tetragonal Au₄In [I4/m, no. 87], (100) surface plane, 13.2-Å-thick slab by r2SCAN+D3(BJ) → average DOS within approximately ±0.2 eV of the Fermi level 0.261 states/eV per atom
rhombohedral Cs₄HgP₂ [R3̄m, no. 166] by LDA → mh* (harmonic average over directions) 1.143 m0
orthorhombic Sr₂Ir₄SnSb₃ [C222, no. 21], substitutional germanium on the antimony site (Ge_Sb) (5-fold site), site fraction 1/9 by HSE06 (remark: doubtful: it includes the strain energy of another functional's geometry) → energy of substitution 0.02 eV
TaMo3S6Se2 [P-6m2] by r2SCAN+D3(BJ) → cell parameter a 3.239 Å, cell parameter along the c axis 24.94 Å
tetragonal Sr₂ZnGa₄Al₃ [P4̄m2, no. 115], neutral aluminum antisite on the gallium site (Al_Ga) (site 1 of 3), 30-atom supercell, referenced to the pure elements by GGA-PBEsol → E_f 0.28 eV
cubic Ra₂LuMoO₆ [Fm3̄m, no. 225] by PET-MAD-S 1.6 (machine-learned potential) (remark: without LO-TO splitting) → maximum zone-center phonon frequency (no LO-TO splitting) 656 cm^-1
IrBiS [Pca21], (100) surface, 6.1 Å film by r2SCAN+rVV10+SOC → electron affinity (EA) 4.36 eV
tetragonal MnFe₂Pt [I4/mmm, no. 139], (100) surface plane, 7.2-Å-thick slab by MS1 (remark: not the ground state; doubtful: it includes the strain energy of another functional's geometry) → E_surf 2.05 J/m²
tetragonal Au₂AsPO₈ [P4̄, no. 81] by vdW-DF → computed band gap Eg 1.33 eV
Sc2Pd2Sn [R-3m], neutral Sc-on-Pd antisite, 35-atom cell by SCAN+rVV10 → average DOS within approximately ±0.4 eV of the Fermi level 0.450 states/eV per atom
BaV2F12 [P1], sheet, 1 layer by HISS → computed band gap Eg 5.83 eV
rhombohedral SrMg₂Au₄Al [R3̄m, no. 166] by r²SCAN → volume per atom 20.7 Å³/atom